DFT results

compound, space group, functional, result
Fd-3m Ge(110) on Imma SiB3(110), -, r2SCAN+rVV10, ideal work of separation 2.42 J/m2; d_min (film–substrate) 2.03 Å; interface dipole 0.451 eV
interface of Al0.125Ga0.875As0.6875Sb0.3125 with Al0.9375Ga0.0625As0.6875Sb0.3125 grown on AlAs0.6875Sb0.3125(001), -, HSE06 + SOC, conduction-band edge of Al0.9375Ga0.0625As0.6875Sb0.3125 above that of Al0.125Ga0.875As0.6875Sb0.3125 0.286 eV; valence-band edge of Al0.125Ga0.875As0.6875Sb0.3125 above that of Al0.9375Ga0.0625As0.6875Sb0.3125 0.395 eV; calculated bandgap of Al0.125Ga0.875As0.6875Sb0.3125 0.922 eV; calculated bandgap of Al0.9375Ga0.0625As0.6875Sb0.3125 1.60 eV
CuAu(101)/CaWO4(001) interface, -, r2SCAN+rVV10, interlayer distance at the interface 2.37 Å
BeGeAs2, I-42d, HSE06, calculated energy gap 1.3 eV